crystal	space group	theory	remark	energy of mixing from BaAg2SiSe4 and BaAg2SiS4 in the I-42m structure [meV/atom]
BaAg2SiSe2S2	Fmm2	r2SCAN+D3(BJ)	doubtful: the cell and its end members may not have kept one structure	6.100